DFT results

With r2SCAN, we obtain for Mn2IrRh2PtAl2 [P-4m2] (P-4m2-ordered, unlike-pair fraction 33%) an a-axis length of 4.273 Å, a cell length c of 6.058 Å, a density ρ of 11.37 g/cm^3 and a mean nearest-neighbor separation of 2.608 Å.

Calculations on CsTcF6 [R-3m] with r2SCAN (remark: doubtful: two programs disagree under PBEsol) yield an a-axis length of 5.637 Å and a cell length c of 15.63 Å.

With r2SCAN, we obtain for Rh5Al3 [Cmmm] (+1% (010) biaxial strain) an a-axis length of 6.437 Å, a unit-cell edge length b of 8.215 Å, a cell length c of 4.135 Å, a density ρ of 9.045 g/cm^3, a mean nearest-neighbor separation of 2.572 Å and a shortest Rh–X distance (X in the first shell) of 2.523 Å.

Calculations on VNi2Si [P21/m] (5 GPa) with r2SCAN yield an a-axis length of 4.871 Å, a unit-cell edge length b of 3.710 Å, a cell length c of 5.141 Å, a density ρ of 7.284 g/cm^3, a mean nearest-neighbor separation of 2.326 Å and a shortest Ni–X distance (X in the first shell) of 2.242 Å.